DFT results

the gas-phase oxidative addition TaHCp2 + N2H4 → TaH(NH2)2Cp2 / ωB97X-D3(BJ) / Hirshfeld atomic charge on tantalum in reactant 1: 0.24 e / interatomic distance of the second reactant's N–N bond involved in the reaction: 1.42 Å / Mayer bond index of the reacting N–N bond of the second reactant: 1.08 / q(N) (Hirshfeld, reacting atom of reactant 2): -0.23 e